Simulation summary

The band of the C-N stretch of N bonded to C and Mo (mixed with the Mo-N stretch of N bonded to C and Mo; the higher in wavenumber of 2 such; one mode per cell) at the reacting site after the step O-H* + Mo(NtBu)2(NMe2)2 → O-Mo(NtBu)2(NMe2)* + HNMe2 on low-cristobalite SiO2(101) (single-silanol coverage: 4.9 nm⁻²) (1.6 nm² per periodic cell) was studied in rev-vdW-DF2 (remark: the product may have lower forms), where its d_avg of the bonds involved in the stretching mode equals 1.448 Å.